Calculated properties

According to transition-state theory on rev-vdW-DF2//r²SCAN+rVV10 (no better than guessing on published processes), the initial uptake of tricarbonyl(trimethylenemethane)ruthenium after the inhibitor aniline (100 Pa; a full layer wherever it stays) on bare Ru(0001) versus α-cristobalite SiO2(101) with 4.9 Cl per nm² (partial pressure of the precursor: 10 Pa) (remark: this method missed its lab check on sticking probabilities; first steps on ideal surfaces, not a film's selectivity; this approach missed its lab check on selectivity; uptake on Ru(0001) may be too high) has a log10 of the uptake rate on Ru(0001) over that on chlorinated cristobalite (150 °C) of 21.4, a log10 of the uptake rate on Ru(0001) over that on chlorinated cristobalite (250 °C) of 17.9 and a log10 of the uptake rate on Ru(0001) over that on chlorinated cristobalite (350 °C) of 15.5.